DFT results

IrPtSn<sub>2</sub> intermetallic (Pmma) | r2SCAN meta-GGA | imaginary part of the dielectric constant due to interband transitions at 0.5 eV: 30 | imaginary part of the dielectric constant due to interband transitions at 0.75 eV: 18 | imaginary part of the dielectric constant due to interband transitions at 1 eV: 16 | imaginary part of the dielectric constant due to interband transitions at 1.25 eV: 19 | imaginary part of the dielectric constant due to interband transitions at 1.5 eV: 18 | imaginary part of the dielectric constant due to interband transitions at 2 eV: 13
PrCuPb intermetallic (P6<sub>3</sub>/mmc) | r2SCAN meta-GGA | imaginary part of the dielectric constant due to interband transitions at 0.5 eV: 14 | imaginary part of the dielectric constant due to interband transitions at 0.75 eV: 18 | imaginary part of the dielectric constant due to interband transitions at 1 eV: 48 | imaginary part of the dielectric constant due to interband transitions at 1.25 eV: 29 | imaginary part of the dielectric constant due to interband transitions at 1.5 eV: 27 | imaginary part of the dielectric constant due to interband transitions at 2 eV: 14
MoMnCo intermetallic (Imma) | r2SCAN meta-GGA | imaginary part of the dielectric constant due to interband transitions at 3 eV: 28 | imaginary part of the dielectric constant due to interband transitions at 5 eV: 11
Na<sub>4</sub>CdTl<sub>3</sub> intermetallic (P-4m2) | r2SCAN meta-GGA | imaginary part of the dielectric constant due to interband transitions at 0.5 eV: 63 | imaginary part of the dielectric constant due to interband transitions at 0.75 eV: 25 | imaginary part of the dielectric constant due to interband transitions at 1 eV: 16 | imaginary part of the dielectric constant due to interband transitions at 1.25 eV: 21 | imaginary part of the dielectric constant due to interband transitions at 1.5 eV: 33 | imaginary part of the dielectric constant due to interband transitions at 2 eV: 27
barium iridium tin antimonide Ba<sub>2</sub>Ir<sub>4</sub>Sn<sub>3</sub>Sb (P-4m2) | r2SCAN meta-GGA | imaginary part of the dielectric constant due to interband transitions at 3 eV: 9.0 | imaginary part of the dielectric constant due to interband transitions at 5 eV: 6.9
Li<sub>8</sub>CdGa<sub>2</sub> intermetallic (R-3m) | r2SCAN meta-GGA | imaginary part of the dielectric constant due to interband transitions at 0.5 eV: 67 | imaginary part of the dielectric constant due to interband transitions at 0.75 eV: 43 | imaginary part of the dielectric constant due to interband transitions at 1 eV: 22 | imaginary part of the dielectric constant due to interband transitions at 1.25 eV: 17 | imaginary part of the dielectric constant due to interband transitions at 1.5 eV: 10 | imaginary part of the dielectric constant due to interband transitions at 2 eV: 3.2
CaAg<sub>6</sub>Ga<sub>6</sub> intermetallic (Immm) | r2SCAN meta-GGA | imaginary part of the dielectric constant due to interband transitions at 0.5 eV: 121 | imaginary part of the dielectric constant due to interband transitions at 0.75 eV: 87 | imaginary part of the dielectric constant due to interband transitions at 1 eV: 69 | imaginary part of the dielectric constant due to interband transitions at 1.25 eV: 42 | imaginary part of the dielectric constant due to interband transitions at 1.5 eV: 29 | imaginary part of the dielectric constant due to interband transitions at 2 eV: 19
ScZnIn<sub>2</sub> intermetallic (Cmcm) | r2SCAN meta-GGA | imaginary part of the dielectric constant due to interband transitions at 0.5 eV: 48 | imaginary part of the dielectric constant due to interband transitions at 0.75 eV: 42 | imaginary part of the dielectric constant due to interband transitions at 1 eV: 45 | imaginary part of the dielectric constant due to interband transitions at 1.25 eV: 51 | imaginary part of the dielectric constant due to interband transitions at 1.5 eV: 40 | imaginary part of the dielectric constant due to interband transitions at 2 eV: 30
V<sub>6</sub>FeRh intermetallic (Cmmm) | r2SCAN meta-GGA | imaginary part of the dielectric constant due to interband transitions at 0.5 eV: 89 | imaginary part of the dielectric constant due to interband transitions at 0.75 eV: 73 | imaginary part of the dielectric constant due to interband transitions at 1 eV: 60 | imaginary part of the dielectric constant due to interband transitions at 1.25 eV: 51 | imaginary part of the dielectric constant due to interband transitions at 1.5 eV: 50 | imaginary part of the dielectric constant due to interband transitions at 2 eV: 31
La3Ru (Pnma) | r2SCAN meta-GGA | imaginary part of the dielectric constant due to interband transitions at 3 eV: 13 | imaginary part of the dielectric constant due to interband transitions at 5 eV: 5.7
La<sub>2</sub>MgRu<sub>2</sub> intermetallic (C2/c) | r2SCAN meta-GGA | imaginary part of the dielectric constant due to interband transitions at 0.5 eV: 63 | imaginary part of the dielectric constant due to interband transitions at 0.75 eV: 34 | imaginary part of the dielectric constant due to interband transitions at 1 eV: 26 | imaginary part of the dielectric constant due to interband transitions at 1.25 eV: 27 | imaginary part of the dielectric constant due to interband transitions at 1.5 eV: 30 | imaginary part of the dielectric constant due to interband transitions at 2 eV: 23
LaPdAu3 (P21/m) | r2SCAN meta-GGA | imaginary part of the dielectric constant due to interband transitions at 0.5 eV: 70 | imaginary part of the dielectric constant due to interband transitions at 0.75 eV: 55 | imaginary part of the dielectric constant due to interband transitions at 1 eV: 38 | imaginary part of the dielectric constant due to interband transitions at 1.25 eV: 26 | imaginary part of the dielectric constant due to interband transitions at 1.5 eV: 18 | imaginary part of the dielectric constant due to interband transitions at 2 eV: 14
Ca6Ag2Ga (Fmmm) | r2SCAN meta-GGA | imaginary part of the dielectric constant due to interband transitions at 3 eV: 2.9 | imaginary part of the dielectric constant due to interband transitions at 5 eV: 3.7
Ta<sub>2</sub>Cu intermetallic (I4/mcm) | r2SCAN meta-GGA | imaginary part of the dielectric constant due to interband transitions at 0.5 eV: 95 | imaginary part of the dielectric constant due to interband transitions at 0.75 eV: 71 | imaginary part of the dielectric constant due to interband transitions at 1 eV: 48 | imaginary part of the dielectric constant due to interband transitions at 1.25 eV: 37 | imaginary part of the dielectric constant due to interband transitions at 1.5 eV: 27 | imaginary part of the dielectric constant due to interband transitions at 2 eV: 26
SrMgPt<sub>2</sub>Sn intermetallic (I-4m2) | r2SCAN meta-GGA | imaginary part of the dielectric constant due to interband transitions at 3 eV: 9.1 | imaginary part of the dielectric constant due to interband transitions at 5 eV: 4.9
Sr2Ag3Sn (Cm) | r2SCAN meta-GGA | imaginary part of the dielectric constant due to interband transitions at 3 eV: 6.6 | imaginary part of the dielectric constant due to interband transitions at 5 eV: 4.0
Ag<sub>2</sub>BiSbTe<sub>4</sub> (P2/m) | r2SCAN+rVV10 | imaginary part of the dielectric constant due to interband transitions at 3 eV: 15 | imaginary part of the dielectric constant due to interband transitions at 5 eV: 1.8
CrB-type CaSi | r2SCAN meta-GGA | imaginary part of the dielectric constant due to interband transitions at 0.5 eV: 6.5 | imaginary part of the dielectric constant due to interband transitions at 0.75 eV: 7.6 | imaginary part of the dielectric constant due to interband transitions at 1 eV: 9.2 | imaginary part of the dielectric constant due to interband transitions at 1.25 eV: 8.3 | imaginary part of the dielectric constant due to interband transitions at 1.5 eV: 5.3 | imaginary part of the dielectric constant due to interband transitions at 2 eV: 7.1
zirconium zinc antimonide Zr<sub>2</sub>ZnSb (P2<sub>1</sub>/m) | r2SCAN meta-GGA | imaginary part of the dielectric constant due to interband transitions at 0.5 eV: 29 | imaginary part of the dielectric constant due to interband transitions at 0.75 eV: 27 | imaginary part of the dielectric constant due to interband transitions at 1 eV: 22 | imaginary part of the dielectric constant due to interband transitions at 1.25 eV: 21 | imaginary part of the dielectric constant due to interband transitions at 1.5 eV: 19 | imaginary part of the dielectric constant due to interband transitions at 2 eV: 15
Mg<sub>6</sub>IrPt<sub>5</sub> intermetallic (Cmmm) | r2SCAN meta-GGA | imaginary part of the dielectric constant due to interband transitions at 3 eV: 9.2 | imaginary part of the dielectric constant due to interband transitions at 5 eV: 5.1
La<sub>3</sub>MgP<sub>2</sub>N<sub>6</sub> (P-3m1) | r2SCAN meta-GGA | imaginary part of the dielectric constant due to interband transitions at 0.5 eV: 12 | imaginary part of the dielectric constant due to interband transitions at 0.75 eV: 7.5 | imaginary part of the dielectric constant due to interband transitions at 1 eV: 2.9 | imaginary part of the dielectric constant due to interband transitions at 1.25 eV: 0.46 | imaginary part of the dielectric constant due to interband transitions at 1.5 eV: 0.53 | imaginary part of the dielectric constant due to interband transitions at 2 eV: 0.99
LaMgPt<sub>4</sub>Al<sub>2</sub> intermetallic (R-3m) | r2SCAN meta-GGA | imaginary part of the dielectric constant due to interband transitions at 0.5 eV: 51 | imaginary part of the dielectric constant due to interband transitions at 0.75 eV: 54 | imaginary part of the dielectric constant due to interband transitions at 1 eV: 55 | imaginary part of the dielectric constant due to interband transitions at 1.25 eV: 36 | imaginary part of the dielectric constant due to interband transitions at 1.5 eV: 34 | imaginary part of the dielectric constant due to interband transitions at 2 eV: 20
ErAu<sub>3</sub> intermetallic (Pmmn) | r2SCAN meta-GGA | imaginary part of the dielectric constant due to interband transitions at 3 eV: 7.2 | imaginary part of the dielectric constant due to interband transitions at 5 eV: 7.1
Pd<sub>2</sub>Cu<sub>3</sub>Zn<sub>4</sub> intermetallic (C2/m) | r2SCAN meta-GGA | imaginary part of the dielectric constant due to interband transitions at 0.5 eV: 46 | imaginary part of the dielectric constant due to interband transitions at 0.75 eV: 23 | imaginary part of the dielectric constant due to interband transitions at 1 eV: 23 | imaginary part of the dielectric constant due to interband transitions at 1.25 eV: 17 | imaginary part of the dielectric constant due to interband transitions at 1.5 eV: 15 | imaginary part of the dielectric constant due to interband transitions at 2 eV: 5.2